First-principles data

r2SCAN meta-GGA predicts that the (131) surface of CoYSi2 (#63) (remark: on (131), nearest to Co) has an energy barrier for NH3 dissociation from the molecularly adsorbed state (r²SCAN) of 0.74 eV, a r2SCAN transition-state energy for NH3 dissociation of -0.3 eV and a NH3 dissociated-state energy with the fragments next to each other (r2SCAN meta-GGA) of -1.46 eV.
r²SCAN+U gives V2RhScO8 (#58) a magnetization M of 0.00 Bohr magnetons per atom.
r2SCAN meta-GGA gives ZnY3 (#62) an enthalpy of formation of -0.16 eV atom⁻¹.
r²SCAN+rVV10 predicts that the (10-10) surface of boron nitride (BN) (#186) has a valence band maximum below the vacuum level of 5.83 eV.
r²SCAN+rVV10 gives LaSr3SbTe2Se (#160) a bulk modulus B of 42 GPa.
r2SCAN meta-GGA predicts that Hf4La3RbSb2Te2O24 (#1) has an enthalpy of formation of -2.72 eV atom⁻¹.
r2SCAN meta-GGA predicts that the (111) surface of OsHf2Si2 (#127) has a workfunction of 4.37 eV.
r2SCAN meta-GGA predicts that TcAlSi23O47 (#1) has a calculated energy gap of 1.66 eV.
r2SCAN meta-GGA predicts that the (101) surface of orthorhombic barium cerium oxide (#62) has a γ_surf of 0.83 J/m^2.
r2SCAN meta-GGA gives MgHfN2 (P-6) an average volume per atom of 16.7 Å³/atom.
r2SCAN meta-GGA gives In2O3 (Pbcn) an elongation of the Wulff shape of 1.02, a flatness of the Wulff polyhedron of 1.08, an area fraction of the dominant facet family in the Wulff shape of 25 %, an area-averaged γ of the equilibrium crystal shape (ECS) of 1.42 J/m^2, an energy of formation of a 5 nm nanocrystal of -1.676 eV atom⁻¹ and a sphericity Ψ of the equilibrium particle shape of 0.96.
r2SCAN meta-GGA gives In2AsP (#122) a bulk modulus B of 63 GPa.